LDA+U gives SnZnO<sub>2</sub> in P4mm (remark: doubtful) a hole effective mass m<sub>h</sub>* harmonically averaged over directions of 1.073 m0.